Computed values

compound, space group, theory, remark, result, measured
OsNiO4, I4_1md, r²SCAN+U, -, largest atomic magnetic moment 1.57 μ_B; magnetisation μ0M 0.01 T; absolute DOS spin polarization at EF 21 %, -
TiO, P-62m, r²SCAN+U, -, "largest atomic magnetic moment 0.56 μ_B; magnetisation μ0M 0.00 T; absolute DOS spin polarization at EF 0.00 %; lowest energy among non-FM spin configurations, referenced to FM -23 meV per magnetic atom", -
VCrF5, C2/c, r²SCAN+U, -, "largest atomic magnetic moment 3.06 μ_B; magnetisation μ0M 0.00 T; lowest energy among non-FM spin configurations, referenced to FM -1 meV per magnetic atom", saturation moment per atom 0.123 μB
antiperovskite CuCo3N, -, DFT-r2SCAN, -, "largest atomic magnetic moment 1.57 μ_B; magnetisation μ0M 1.11 T; absolute DOS spin polarization at EF 50 %; lowest energy among non-FM spin configurations, referenced to FM 78 meV per magnetic atom", -
CsRuO6Cl, P-1, DFT-r2SCAN, the magnetic order is undecided, "largest atomic magnetic moment 0.57 μ_B; magnetisation μ0M 0.00 T; lowest energy among non-FM spin configurations, referenced to FM -1 meV per magnetic atom", -
Ni2CoTiSb4, P4/mmm, r²SCAN+rVV10, the magnetic order is undecided, "largest atomic magnetic moment 1.18 μ_B; magnetisation μ0M 0.07 T; absolute DOS spin polarization at EF 9 %; lowest energy among non-FM spin configurations, referenced to FM 0.0 meV per magnetic atom", -
NaVSO4F2, P2_1/c, r²SCAN+U, the magnetic order is undecided, "largest atomic magnetic moment 1.53 μ_B; magnetisation μ0M 0.20 T; lowest energy among non-FM spin configurations, referenced to FM 0.0 meV per magnetic atom", -
Fe4MnBaO8, P-31m, DFT-HSE06, the magnetic order is undecided, "largest atomic magnetic moment 4.28 μ_B; magnetisation μ0M 0.32 T; lowest energy among non-FM spin configurations, referenced to FM -298 meV per magnetic atom", -
Co(H2PO2)Cl·H2O, Pbca, r²SCAN+U+rVV10, -, "largest atomic magnetic moment 2.61 μ_B; magnetisation μ0M 0.00 T; lowest energy among non-FM spin configurations, referenced to FM -3 meV per magnetic atom", -
Fe2ScGeC, Cmcm, DFT-PBEsol, the magnetic order is undecided, "largest atomic magnetic moment 0.53 μ_B; magnetisation μ0M 0.00 T; absolute DOS spin polarization at EF 0.00 %; lowest energy among non-FM spin configurations, referenced to FM -3 meV per magnetic atom", -
Ni2WO5, P-1, r²SCAN+rVV10, -, "largest atomic magnetic moment 1.62 μ_B; magnetisation μ0M 0.00 T; lowest energy among non-FM spin configurations, referenced to FM -32 meV per magnetic atom", -
FeCuAsI, C2/m, r²SCAN+rVV10, -, largest atomic magnetic moment 2.83 μ_B; magnetisation μ0M 0.00 T; absolute DOS spin polarization at EF 0.00 %, -